formula & symmetry & case & functional & remark & E_surf [J m-2] \\
\hline
(100)-oriented tetragonal Pt7SnSb2 surface & I4/mmm & 4.0 Å film & PET-OMat-S (machine-learned potential) & - & 1.1 \\
(001)-oriented tetragonal CuIn4 surface & P4/nbm & 5.8 Å film & r²SCAN & doubtful & 0.4 \\
(110)-oriented tetragonal HfTi2C2N surface & I4mm & 6.6 Å film & optB88-vdW & doubtful: it includes the strain energy of another functional's geometry & 1.7 \\
Rb2HOBr & P21/m & (010) surface, 11.0 Å film & DFT-LDA & doubtful: it includes the strain energy of another functional's geometry & 0.3 \\
(010)-oriented orthorhombic Mg2ZnO3 surface & Ama2 & 4.0 Å film & SevenNet-0 (machine-learned potential) & - & 0.8 \\
YScAuAg & P4mm & (110) surface, 4.9 Å film & r²SCAN & - & 1.1 \\
(10-10)-oriented hexagonal Ti3Nb3Ge2Si surface & P-62m & 5.9 Å film & r²SCAN & - & 2.4 \\
(001)-oriented tetragonal TiTaGe surface & I4/mmm & 21.2 Å film & GGA-PBEsol & - & 1.6 \\